Calculated properties

[RPBE on r²SCAN geometries] Sb_W substitutional defect in amorphous W64B20N16, mean of the per-site values (remark: not checked against measurements; a learned potential made the glass; other atoms move most in some hops; some hops don't start from their lowest state; only 2 sites gave a value; sites were chosen for an easy hop of the host's atom): energy barrier for hopping into an adjacent W vacancy = 0.14 eV
[hybrid DFT (HSE06)] diamond-cubic Ge (Fd-3m, No. 227), substitutional Ag atom, at the measured lattice, charge -2, spin 1/2, about Cs symmetry, nucleus: Ge with 4 Ge at 2.44 to 2.45 Å, 3.99 Å from the atom with the most spin, mean of 3 alike (remark: probably depends on the cell's size; sensitive to the k-mesh): Voronoi atomic spin population ρ = 0.021 electrons, Ns↑ − Ns↓ in the atom's PAW sphere = 0.002 electrons, p-projected spin magnetization within the atom's PAW sphere = 0.011 electrons, integrated d spin density inside the atomic PAW sphere = 0.001 electrons
[DFT (r2SCAN)] 4H-SiC (P63mc), Si on C's site next to interstitial F, on the hexagonal site of C, net spin 1 μB at charge 0 and 0 μB at charge -1 (remark: one charge is never the lowest (negative U); such barriers missed their lab check, and real ones can be far lower): classical barrier to electron trapping by the defect in charge state 0, from configuration-coordinate curves = 0.74 eV, electron capture barrier from Marcus theory (initial charge state 0) = 0.62 eV, Marcus-theory energy barrier to hole capture, initial charge -1 = 0.05 eV
[hybrid DFT (HSE06)] an O vacancy near the interface of HfO2/SiO2 on Si(001), 0.4 Å into the amorphous SiO2 from interface 3, the second interface of SiO2 with HfO2, at a site bonded to 2 Hf + 1 Si (remark: one site in one model; shallow levels aren't counted): single stable charge state over the full range of EF in the Si gap = 0.00 e
[PBEsol ΔSCF on r²SCAN+rVV10 geometries] dried amorphous SiO2 substrate with exposed, strained silicon sites and 1.4 × 10¹⁴ free OH groups per cm², Cl atom (bonded to Hf, and to Si of the surface; Cl-Hf 2.69 Å, Cl-surface Si 2.26 Å) of intact adsorbed HfCp2Cl2, areal coverage of 0.69 per square nanometer (remark: its lab check passed, but had no case like this; one small patch, and a learned potential made the glass; the surface is metastable, as it has a lower form): binding energy Eb of the chlorine 2p3/2 level with respect to the vacuum level of the surface without adsorbates (calibrated to one measured line) = 205.61 eV
[LAK on r²SCAN geometries] amorphous In-Ga-Zn oxide (In:Ga:Zn = 1:3:6), O atom (bonded to 1 In, 1 Ga and 1 Zn; 3.90 Å from the defect) at interstitial H (charge +1; as a hydroxyl; nearest metals Zn at 2.2 Å, Zn at 2.4 Å, Ga at 2.4 Å, In at 2.7 Å and Zn at 2.8 Å) (remark: such values missed their lab check; a learned potential made the glass): C_Q (e²qQ/h) of ¹⁷O = -4.12 MHz
[rev-vdW-DF2] Ni(CH2CHCH2)Cp adsorbed on Al/Ni-terminated NiAl(110) precovered with 22.4 Ni per nm², supercell area of 0.94 nm² (remark: this method missed its lab check on clean surfaces; it binds differently on the clean surface): ΔΔE_ads vs. clean surface (positive = weaker binding) = -2.55 eV
[ωB97M-V/C-PCM//B3LYP-D4] wet-etch step in which aqueous F⁻ together with NH4⁺ breaks the Ge-Si bond of GeH(OH)2-SiH3 (cluster model for SiGe), explicit solvation by 3 extra waters, 1 molar etchant in preassociated form, associative channel (remark: this method missed its lab check): ΔG(separated reactants → product complex) at 25 °C = 14.5 kJ/mol
[TASK] interstitial In near the a-Al2O3/a-InGa3Zn2O8 interface, depth of 4.9 Å in amorphous Al2O3 from interface 2, 5 O neighbor(s) in charge state +3, 2 O neighbor(s) in charge state +1 (remark: one site in one model; shallow levels aren't counted; includes a wider rearrangement of the stack; the defect moves or rebonds away from this site): preferred charge state for a Fermi level at the valence band top of amorphous InGa3Zn2O8 = 3 e, equilibrium charge state at EF = EC in a-InGa3Zn2O8 = 1 e
[CCSD(T) with a fixed core hole on r²SCAN+rVV10 geometries] gaseous nitric acid (HNO3), N atom (bonded to 3 O), single molecule in vacuum: N 1s BE shift from N with 3 bonded H neighbors in NH3 vapor = 8.99 eV
[PBE0-D3(BJ)//ωB97X-D3(BJ)] gas-phase conversion of MoO2Br2 to MoO2(CH3S)Br via protonolysis by CH3SH with release of HBr (remark: the same calculation in ωB97M-V missed its lab check on activation energies): enthalpy of the singlet transition state relative to the separated reactants at 298 K = 43.9 kJ/mol
[DFT (PBEsol)] bare GaN(10-10), band of the antisymmetric N-C stretch of CH3 bonded to N (mixed with the rock of CH3 bonded to N; the lower in wavenumber of 2 such; 3 modes per cell) at the reacting site after the step Hf(NMe2)4 → Hf(NMe2)3* + NMe2*, 1.0 nm² cell (remark: not checked against measurements; the product may have lower forms): integrated IR absorption intensity per cell, polarised along the surface normal = 0.1 km/mol
[TASK] C interstitial near the polar-face interfaces of SiO2 on 4H-SiC, model 3, 5.0 Å deep in a-SiO2 on C-face 4H-SiC (000-1), interface 2, bonded to 1 O and 1 Si in charge state +2, to 1 O and 2 Si in charge state -2 (remark: one site in one model; includes a wider rearrangement of the stack; the same calculation in HSE06 missed its lab check): U_eff = E(q+1) + E(q−1) − 2E(q) at q = 0 = 3.73 eV
[r²SCAN with half a core hole] amorphous In-Ga-Zn oxide (In:Ga:Zn = 2:3:1), O atom (neighbours Ga at 1.84 Å (which has 4 O), Ga at 1.87 Å (4 O), In at 2.17 Å (5 O); 2.86 Å from the defect) at an O vacancy (charge +2; the missing O was bonded to 2 Ga and 1 Zn; nearest metals Zn at 2.2 Å, In at 2.5 Å, Ga at 2.7 Å, Ga at 3.0 Å and Zn at 3.2 Å) (remark: such values missed their lab check; a learned potential made the glass): shift in the O K-edge absorption threshold with respect to the same atom without the defect = 0.15 eV, O K-edge absorption centroid shift relative to the same atom without the defect = -0.07 eV
[DFT (r2SCAN)] m-ZrO2, Y–F complex (Y(Zr)–F(i)), charge state -2 (remark: such values missed their lab check): initial-state O 1s core-level binding-energy shift relative to the perfect crystal (single atom 3.0 Å from the defect center, highest value among 3 inequivalent sites at that distance) = -0.24 eV, initial-state ΔBE(O 1s) vs. defect-free crystal (single atom at r = 3.1 Å from defect center) = -0.37 eV, initial-state ΔBE(O 1s) vs. defect-free crystal (single atom at r = 3.3 Å from defect center) = -0.47 eV, initial-state ΔBE(O 1s) vs. defect-free crystal (single atom at r = 3.4 Å from defect center) = -0.39 eV, initial-state ΔBE(O 1s) vs. defect-free crystal (single atom at r = 3.5 Å from defect center) = -0.58 eV, initial-state ΔBE(O 1s) vs. defect-free crystal (single atom at r = 3.7 Å from defect center) = -0.48 eV
[r²SCAN with half a core hole] a-InGaO (In:Ga = 2:1), O atom (neighbours In at 2.08 Å (which has 5 O), In at 2.18 Å (6 O), In at 2.18 Å (6 O), In at 2.25 Å (6 O)), pristine structure from quench run 4, 1 eV line broadening, absolute energy scale set by the measured peak of ZnO (remark: not checked against measurements; a learned potential made the glass): O K-edge XAS peak cross-section (1st of 2 peaks) = 1.10 Mb, O K-edge XAS intensity at the top of peak 2 of 2 (as a cross section) = 1.25 Mb
[rev-vdW-DF2] Ir6 adsorbed on the fluorinated α-Al2O3(0001) surface with 15.3 bridging F atoms per nm², adsorption only, no surface reaction (remark: the same calculation in r2SCAN+rVV10 missed its lab check; the flat form isn't level): energy change on going from the flat-lying to the heaped or upright form = -0.26 eV
[DFT (r2SCAN)] a-In–Ga–Zn–O with cation ratio In:Ga:Zn = 2:1:2, Zn atom (bonded to 3 O and 2 H; to 4 O without the defect; 1.66 Å from the defect) at an O vacancy holding two H (charge 0; as two H on metals; the missing O was bonded to 2 In and 1 Zn; nearest metals Zn at 2.0 Å, In at 2.1 Å, Zn at 2.9 Å, In at 3.1 Å and Zn at 3.4 Å) (remark: not checked against measurements; a learned potential made the glass; includes a lasting rearrangement of the glass; with the core hole its sign may differ): initial-state contribution to the Zn 1s binding energy shift from the average over Zn atoms in the defect-free film = 0.80 eV, Zn 1s binding energy shift without final-state effects, relative to the same atom in the absence of the defect = 0.53 eV
[rev-vdW-DF2] reaction Mo(C2H5)Cp2Cl* → Mo(C2H4)Cp2Cl* + H* on Mo(110) (remark: the barrier may be far too high, as the path may not begin at the reactant's lowest pose): d(C–H) at the transition state for the bond being cleaved = 1.48 Å, ν_imag of the transition state (magnitude, slab frozen) = 716 1/cm, net atomic Bader charges summed over the adsorbate in the transition state = -2.90 e, E_ZPE(TS) − E_ZPE(IS) = -0.15 eV
[ωB97M-V//ωB97X-D3(BJ)] gaseous WOCl4(py), name: tetrachlorooxo(pyridine)tungsten: W 5d character of the excess-electron orbital in the relaxed anion = 68 %, Cl 3p character of the excess-electron orbital in the relaxed anion = 28 %, excess-electron orbital RMS radius (optimised anion) = 1.7 Å
[detailed balance with unit sticking on RPBE//rev-vdW-DF2] Al(N(CH3)2)2(CH3) adsorbed on Al-terminated D023-ZrAl3(110) (remark: the same calculation in rev-vdW-DF2 missed its lab check on binding energies): base-10 logarithm of the desorption rate constant in s⁻¹ at 200 °C = 7.4, base-10 logarithm of the desorption rate constant in s⁻¹ at 300 °C = 9.6, base-10 logarithm of the desorption rate constant in s⁻¹ at 400 °C = 11.2
[HSE06 on r²SCAN geometries] a-GaZnO (Ga:Zn = 1:1), O atom (neighbours Ga at 1.92 Å (which has 4 O), Ga at 1.92 Å (4 O), Zn at 2.14 Å (4 O), Zn at 2.15 Å (5 O); 5.27 Å from the defect) at an O vacancy holding one H (charge 0; as H on metal; the missing O was bonded to 2 Ga and 1 Zn; nearest metals Ga at 1.9 Å, Ga at 2.0 Å, Zn at 3.4 Å, Ga at 3.7 Å and Ga at 3.7 Å) (remark: not checked against measurements; a learned potential made the glass; this form is never the stable one in HSE06): A_iso(¹⁷O) = -82.4 MHz, smallest-magnitude ¹⁷O A-tensor principal component = -74.8 MHz, principal ¹⁷O hyperfine coupling constant of intermediate magnitude = -75.0 MHz, largest-magnitude ¹⁷O A-tensor principal component = -97.4 MHz
[ωB97X-D3(BJ)] reactant complex of the gas-phase ligand exchange Cu(P(CH3)3)(acac) + SiH2Cl2 → Cu(P(CH3)3)Cl + SiH2ClOC(CH3)(CHC(CH3)(O)), singlet; acac: acetylacetonate: r_Cu–O (bond cleaved in the reaction) = 1.99 Å, Mayer bond index of the Cu-O bond that the reaction cleaves = 0.63, r_Si–Cl (bond cleaved in the reaction) = 2.09 Å, Mayer bond index of the Si-Cl bond that the reaction cleaves = 1.03, Cu-Cl bond distance (bond that forms during the reaction) = 3.35 Å, Cu–Cl Mayer BO (bond made in the reaction) = 0.00
[RPBE on r²SCAN geometries] W(110)-(2×1)-O, 0.5 ML O in threefold hollow sites, recoil ejection of WO from the surface, kick along the outward normal to the group WO as a whole with ligands that it shared with its neighbours, which has 10 W-W and 2 O-W bonds to the surface and whose W lies 1.20 Å below the highest atom, 1.13 nm² cell at 0 K (remark: the same calculation in r2SCAN missed its lab check on differences between elements' cohesive energies): rigid separation energy of neutral WO from the surface (no atoms relaxed) = 10.49 eV
[HSE06 on r²SCAN geometries] a-InGaO (In:Ga = 1:1), O atom (bonded to 3 Ga; 3.95 Å from the defect) at interstitial H (charge +1; as a hydroxyl; nearest metals Ga at 2.4 Å, Ga at 2.4 Å, In at 2.8 Å, In at 2.9 Å and Ga at 3.0 Å) (remark: such values missed their lab check; a learned potential made the glass; includes a lasting rearrangement of the glass): C_Q (e²qQ/h) of ¹⁷O = 5.20 MHz
[RPBE//r²SCAN+rVV10] Si(100)-(2×1), with one H on each dimer atom, etch step (*Si)2(*SiH)SiH + I(g) → (*Si)2(*SiH)Si• + HI(g) (I• taking H), 1.18 nm² cell (remark: r2SCAN+rVV10 missed its lab check on barriers; a lower path may exist; semilocal DFT tends to lower or remove radicals' barriers; the gas has taken charge in one state, which semilocal DFT tends to put too low; the products lie above the transition state; the saddle covers only part of the step): reaction barrier measured from the adsorbed initial state = 0.07 eV, effective barrier (largest energy rise from an earlier to a later state along the pathway, including desorption) = 0.11 eV
[HSE06 ΔSCF on r²SCAN+rVV10 geometries] amorphous HfO2 with 6.7 OH per nm², Ta atom (in C8H24N4Ta; bonded to 4 N, and to 2 O of the surface) of the adsorbed product of the step O-H* + Ta(NMe2)5 → O-Ta(NMe2)4* + HNMe2, coverage 0.84 per nm² (remark: not checked against measurements; one small patch, and a learned potential made the glass; the product may have lower forms; less sure for a transition metal in a compound): Ta 4f7/2 binding-energy shift from the gas-phase Ta(NMe2)5 reference (Ta bonded to 5 N) = 0.49 eV
[DFT (PBEsol)] Cl diffusion along the Σ17 (410)[001] symmetric tilt grain boundary in fcc Cu (remark: the same calculation in r2SCAN missed its lab check): Em(Cl_Cu–V_Cu) along [001] = 1.18 eV, Em(Cl_Cu–V_Cu) along [1-40] = 1.68 eV, Cl interstitial(cy) migration barrier along [1-40] = 1.29 eV
[PBEsol ΔSCF on HSE06 geometries] pseudomorphic Al0.25Ga0.75N on GaN(0001), Ga atom (bonded to 3 N at 1.95 to 2.00 Å; 1.9 Å from the defect's centre; 6.3 Å into the GaN from the interface at the Ga face (0001) of GaN) at an N vacancy (charge 0; spin moment 1 μB; 6.2 Å into the GaN from the interface at the N face (000-1) of GaN) in a stack (remark: atoms' shifts narrowly missed their lab check; one small model of the interface; the alloy is an ordered stand-in; the mean of any spin-split line): EB(Ga 2p, with defect) − EB(Ga 2p, same atom without defect) = -0.22 eV
[optB86b-vdW on r²SCAN geometries] TaN (P-62m), Zn on Ta's site, the lowest of the inequivalent sites, rich limits set by the pure elements or spontaneous vacancies, ignoring other compounds (remark: not checked against measurements; may not be converged with the cell's size): dissolution energy of Zn from bulk Zn (Ta-rich) = 3.03 eV, dissolution energy of Zn from bulk Zn (N-rich) = 0.35 eV
[HSE06 ΔSCF] Si4O5N2-covered Si(001), N atom (bonded to 3 Si at 1.72 to 1.77 Å; 3.8 Å from the defect's centre; 1.7 Å into the amorphous Si4O5N2 from the interface) at a Si dangling bond (backed by three Si, a model of the Pb1 centre) with added O (charge +1; 0.5 Å into the Si from the interface) in a stack (remark: atoms' shifts narrowly missed their lab check; one small model of the interface): N 1s chemical shift from the average binding energy in the bulk-like region of the amorphous Si4O5N2 in the absence of the defect = 0.00 eV
[r²SCAN+rVV10//rev-vdW-DF2] bond scission in adsorbed CH3CHCH yielding CH3CCH* + H* on the Ni/Si termination of NiSi(010) (Miller indices for b < a < c) (remark: the same calculation in rev-vdW-DF2 missed its lab check): forward barrier Ea,fwd, referenced to the adsorbed reactant = 0.72 eV